DFT results

With GGA-PBEsol, we obtain for O diffusion along the Σ5 twist grain boundary on the (001) plane of fcc Ir (remark: the same calculation in r2SCAN missed its lab check) a segregation energy from the energetically most favorable site in bulk iridium (negative if exothermic) of -1.53 eV.